compound; symmetry; case; method; (211) surface energy γ for the lowest-energy termination at the arsenic-rich limit [J m-2]; work function of the most stable (211) termination in the As-rich limit [eV]
A15 V₃As; Pm-3n; face: (2 1 1), rich: As; r2SCAN; 1.25; 4.95